Simulation summary

The reaction Si-H* + HfCp(NMe2)3 → Si-NMe2* + HfH(C5H5)(NMe2)2 (HfCp(NMe2)3 = (cyclopentadienyl)tris(dimethylamido)hafnium) on Si0.5Ge0.5(100)-(2×1), with one H on each dimer atom (1.22 nm² cell) was studied in optB88-vdW//r2SCAN+rVV10 (remark: not checked against measurements; one random arrangement of the alloy), where its E(adsorbed products) − E(separated reactants) equals -0.43 eV, its reaction energy from the separated reactants to the separated products equals 0.27 eV and its desorption energy of the gaseous by-product equals 0.70 eV.

The reaction N-H* + MoCl5 → N-MoCl4* + HCl on amorphous Si2N2O with 1.7 NH2, 3.4 OH and 3.4 NH per nm² (1.18 nm² cell, gas at 10 Pa) was studied in transition-state theory on optB88-vdW//r2SCAN+rVV10 (remark: r2SCAN+rVV10 missed its lab check on sticking probabilities; its edge-sharing tetrahedra may be unusually reactive; one patch of a glass that a learned potential made; the slab has a lower form; with estimated vibrations), where its base-10 logarithm of the reactive sticking coefficient, 250 °C equals -1.0.

Within HSE06-D3(BJ)//r2SCAN+rVV10, the reaction F* + Hf(MeCp)2Me(OMe) → Me* + Hf(MeCp)2F(OMe) (Hf(MeCp)2Me(OMe) = methoxo(methyl)bis(methylcyclopentadienyl)hafnium) on amorphous SiO$_{2}$ with a surface F density of 4.1 nm⁻² (1.45 nm² of surface per supercell) (remark: r2SCAN+rVV10 missed its lab check on barriers; a lower path may exist; one patch of a glass that a learned potential made; the adsorbed molecule has a nearly broken bond; the slab has a lower form) is found to have a surface reaction barrier starting from the adsorbed state of 1.21 eV.

Within r2SCAN+rVV10, the reaction Hf(OtBu)4 → C16H35HfO4* + H* (by C-H scission, on the surface's metal atoms; Hf(OtBu)4 = tetrakis(tert-butoxo)hafnium) on Ru(0001) with a (2×2) overlayer of 0.25 ML O in hcp hollow sites (1.76 nm² of surface per supercell) is found to have a C–H separation at the saddle point for the bond that breaks of 1.58 angstrom and a TS imaginary frequency (lower bound) of 964 1/cm.

The reaction [C6H5O]* + HfCl4 → Cl* + [C6H5O]HfCl3* at a full inhibitor layer of phenol (bound by phenol → C6H5O* + ½ H2; 2.7 per nm²) on bare tungsten(110) (supercell area 1.48 nm², p$_{gas}$ = 10 Pa) was studied in transition-state theory on r2SCAN+rVV10 (remark: not checked against measurements; from a constrained structure, not a true saddle; the top may be a constrained point on the way into the layer; with estimated vibrations), where its Arrhenius activation energy of the reaction from the adsorbed state at 250 °C equals 0.28 eV, its log10 of the first-order pre-exponential factor for reaction of the adsorbed species in s⁻¹ at 250 °C equals 13.4, its base-10 logarithm of the unimolecular rate constant from the adsorbed state in s⁻¹ at 250 °C equals 10.6, its log k$_{b}$ (base 10, backward reaction, s⁻¹) at 250 °C equals 3.9 and its lg(r$_{f}$ / s⁻¹) per site, reverse reaction excluded, T = 250 °C equals 3.7.

Within transition-state theory on r2SCAN+rVV10, the reaction Mo(CO)5* + H2 → Mo(CO)4(H2)* + CO on wurtzite CoO(0001) with 5.7 bridging OH per nm² (a model of cobalt's native oxide), carrying the product of Mo(CO)6 → Mo(CO)5* + CO (1.40 nm² cell, gas at 10 Pa) (remark: not checked against measurements; a lower path may exist; the ligand could probably leave far faster unaided) is found to have an Arrhenius activation energy of the reaction from the adsorbed state at 250 °C of 0.71 eV, a log10 of the first-order pre-exponential factor for reaction of the adsorbed species in s⁻¹ at 250 °C of 12.7, a base-10 logarithm of the unimolecular rate constant from the adsorbed state in s⁻¹ at 250 °C of 5.9, a log k$_{b}$ (base 10, backward reaction, s⁻¹) at 250 °C of 12.2 and a base-10 logarithm of the reactive sticking coefficient, 250 °C of -9.7.

Within r2SCAN+rVV10, the reaction Ru(tmm)(CO)3 → Ru(tmm)(CO)2* + CO (Ru(tmm)(CO)3 = tricarbonyl(trimethylenemethane)ruthenium) at a full inhibitor layer of butanethiol (bound by BuSH + F* → C4H9S* + HF; 4.2 per nm²), less one molecule per cell, on amorphous HfO$_{2}$ with a surface F density of 6.7 nm⁻² (1.19 nm² of surface per supercell) (remark: one patch of a glass that a learned potential made; the slab has a lower form) is found to have a reacting Ru–F bond distance at the saddle point of 2.67 angstrom and a reacting Ru–C bond distance at the saddle point of 2.84 angstrom.

Within transition-state theory on rev-vdW-DF2//r2SCAN+rVV10, bis(ethylcyclopentadienyl)ruthenium adsorbed on a full inhibitor layer of iodoethane (bound by EtI → C2H5* + I*; 1.7 per nm²), less one molecule per cell, on bare TiN(100) (1.78 nm² cell, gas at 10 Pa) (remark: not checked against measurements; with estimated vibrations) is found to have a log₁₀ of the equilibrium fractional surface coverage of the undissociated molecule at 250 °C, reactions excluded of -2.3.